Simulation summary

r2SCAN run on CaMgO2 in R-3m finished: cell volume per atom = 11.5 Å³ per atom
r2SCAN run on Y5Si4 in Cmce finished: cell volume per atom = 23.8 Å³ per atom
HSEsol run on CaIn2O4 in Fd-3m finished: cell volume per atom = 13.9 Å³ per atom
r2SCAN run on Li2MgSiSe4 in Pmn21 finished: cell volume per atom = 23.6 Å³ per atom